Formula; Symmetry; Method; Remark; Energy of mixing from Ag and Co in the Fm-3m structure [meV/atom]
CoAg; P4/mmm; PBEsol; doubtful: the cell and its end members may not have kept one structure; 461.2
CoAg3; Pm-3m; LDA; doubtful: it includes the strain energy of another functional's geometry; 386.9